a free-standing (001) film of 6 cation layers cut from polar orthorhombic (Pca21) Hf0.5Zr0.5O2 (polar axis c, Hf and Zr in alternate planes, 1×2 cell, with 2 × (OH⁻ added on the positive face and H⁺ added on the negative face), doped with 1 Si for Hf per 53 Å² cell, dopants in the outermost cation layer at the polarization's negative face) was studied in one-shot HSE06 on r2SCAN+rVV10 orbitals and geometries (remark: not checked against measurements; includes a lasting rearrangement of the host), where its solution energy with α-cristobalite consumed and monoclinic HfO₂ released equals -0.755 eV per Si.